| Compound | Space group | Functional | Elastic constant C44 [GPa] | ν (Hill average) | Polycrystalline longitudinal elastic wave velocity vl [km s⁻¹] | Transverse sound velocity vt of the polycrystalline aggregate [km s⁻¹] | Debye temperature from elastic constants [K] |
|---|---|---|---|---|---|---|---|
| Zn3Mg2O5 | No. 160 | MACE-MPA-0 (machine-learned potential) | 38.03 | 0.342 | 6.494 | 3.181 | 460.4 |